At the optB88-vdW on rev-vdW-DF2 geometries level, an ordered monolayer of the phosphonic acid C11H26NO3P (R-PO(OH)2 → RPO3H* + ½ H2, R = 11-aminoundecyl) on bare Cu(111) (4.55 molecules per nm², 1 per cell) (remark: this kind of calculation missed its lab check; such changes were mostly too negative; noisy by about 0.05 eV) shows a ΔWF upon coating of -0.41 eV.
According to transition-state theory on ωB97M-V//r2SCAN+rVV10, the reaction [C2H3O2]* + Ru(EtCp)(dmpd) → dmpd* + [C2H3O2]Ru(EtCp)* (Ru(EtCp)(dmpd) = (2,4-dimethylpentadienyl)(ethylcyclopentadienyl)ruthenium) at a full inhibitor layer of acetic acid (bound by AcOH + OH* → C2H3O2* + H2O; 3.4 per nm²) on amorphous SiO<sub>2</sub> with 4.1×10¹⁴ OH/cm² (1.45 nm² cell, gas at 10 Pa) (remark: not checked against measurements; a higher saddle may lie on the way; crowded by its periodic images; from a constrained structure, not a true saddle; one patch of a glass that a learned potential made; the slab has a lower form; with estimated vibrations) has a log10 of the first-order rate constant for reaction of the adsorbed species, in s⁻¹, at 250 °C of -15.3.
According to LAK on r2SCAN geometries, a Ga atom (neighbours O at 1.82, 1.84 and 1.88 Å; nearest metal Zn at 3.00 Å; 1.6 Å from the defect) with the most spin in its sphere at an O vacancy (charge +1; the missing O was bonded to 1 Ga and 2 Zn; nearest metals Ga at 1.6 Å, Zn at 2.0 Å, Zn at 2.4 Å, Ga at 2.7 Å and Ga at 2.7 Å) in InGaZnO<sub>4</sub> quenched into the amorphous state at 270 K ps⁻¹ (remark: a learned potential made the glass; this form is never the stable one in HSE06) has a site-projected s spin magnetisation (PAW sphere) of 0.104 electrons, a p spin population ρ<sub>p</sub> inside the atom's PAW sphere of 0.102 electrons and an on-site d spin population (PAW sphere) of 0.008 electrons.
According to rev-vdW-DF2, the reaction cyclo[CH(SiH2)CHCHCHCH]* → cyclo[CH(SiH)CHCHCHCH]* + H* on Si-terminated TiSi(210) (axes b < c < a) (remark: this method missed its lab check) has an intrinsic activation energy of the surface step, from the adsorbed reactant of 0.32 eV.